r²SCAN+rVV10 with HSE06 band edges predicts that Al on Mg's site in Mg2CdZn2Te5 (I-4m2) (remark: further charges may be stable) has a (+/-) transition level above the valence band of 2.23 eV and a (+/-) transition level below the conduction band of 0.09 eV.

r²SCAN with HSE06 band edges predicts that Li on Mg's site in BaMgF4 (Cmc21) has a (+/0) donor level above the valence band of 0.24 eV, a (+/0) donor level below the conduction band of 9.08 eV, a (0/-) acceptor level above the valence band of 1.50 eV and a (0/-) acceptor level below the conduction band of 7.82 eV.

r²SCAN+rVV10 with HSE06 band edges predicts that an Y self-interstitial in Y4GeTe4 (C2/m, #12) (remark: further charges may be stable; Its formation energy is below zero at every Fermi level, so either the crystal takes up this defect in bulk, or a competing phase that would limit it isn't listed) has a (3+/2+) triple donor level above the valence band of 0.10 eV, a (3+/2+) triple donor level below the conduction band of 0.07 eV, a (2+/+) double donor level above the valence band of 0.14 eV, a (2+/+) double donor level below the conduction band of 0.03 eV, a (+/0) donor level above the valence band of 0.17 eV and a (+/0) donor level below the conduction band of 0.01 eV.

r²SCAN with HSE06 band edges gives a F self-interstitial in ZnPdF6 (R-3, #148) a (+/0) donor level above the valence band of 0.86 eV, a (+/0) donor level below the conduction band of 3.01 eV, a (0/-) acceptor level above the valence band of 2.88 eV and a (0/-) acceptor level below the conduction band of 0.99 eV.

r²SCAN with HSE06 band edges predicts that a Co substitutional on Ga in GaAl2P3 (Cc, #9) (remark: further charges may be stable) has a (+/-) transition level above the valence band of 0.57 eV and a (+/-) transition level below the conduction band of 1.72 eV.

r²SCAN gives N on O's site next to Sn on Ga's site in InGaZnO4 (P2/m) (an ordered alloy) (remark: the host may rearrange around N_O–Sn_Ga(+3)) a (3+/+) transition level above the valence band of -0.59 eV.

DD-RSH-CAM gives a Ge self-interstitial in Lu2Ge2O7 (P-1, #2) a (4+/2+) transition level above the valence band of 3.75 eV, a (4+/2+) transition level below the conduction band of 3.17 eV, a (2+/0) transition level above the valence band of 4.63 eV, a (2+/0) transition level below the conduction band of 2.28 eV, a (0/2-) transition level above the valence band of 5.93 eV and a (0/2-) transition level below the conduction band of 0.98 eV.

HSE06 predicts that Al on Sn's site in Cu6Zn3Sn3Se4S8 (Cm) (site 2a at 0.33 0 0.17) has a (0/-) acceptor level above the valence band of 0.05 eV and a (0/-) acceptor level below the conduction band of 0.88 eV.

HSE06 predicts that a Sn self-interstitial in tetragonal rutile SnO2 (remark: further charges may be stable) has a (+/0) donor level above the valence band of 2.82 eV and a (+/0) donor level below the conduction band of 0.03 eV.

r²SCAN with HSE06 band edges gives a Mg substitutional on Ga in SrGa2O4 (P2_1, #4) (site 2a: 0.29 0.33 0.81) a (0/-) acceptor level above the valence band of 1.39 eV and a (0/-) acceptor level below the conduction band of 3.41 eV.

HSE06 predicts that a Cl substitutional on O in perovskite BiInO3 (Pna2_1, #33) (site 4a: 0.17 0.16 0.23) has a (+/0) donor level above the valence band of 3.47 eV, a (+/0) donor level below the conduction band of 0.70 eV, a (0/-) acceptor level above the valence band of 3.50 eV and a (0/-) acceptor level below the conduction band of 0.68 eV.

DD-RSH-CAM predicts that interstitial H in MgZnS2 (Pmc21) has a (+/-) transition level above the valence band of 2.96 eV and a (+/-) transition level below the conduction band of 1.84 eV.